Calculated properties

When Y replacing La (Y_La) in trigonal La2PbI2 (P-3m1) (sublattice concentration 1/14) is calculated with r2SCAN+D3(BJ), the lattice parameter along the a axis is 4.634 Å, the c-axis lattice parameter is 10.87 Å, the ⟨d_NN⟩ (dopant site, 6-fold coordination) is 3.161 Å and the ΔV_atom/V_atom is -0.941 %.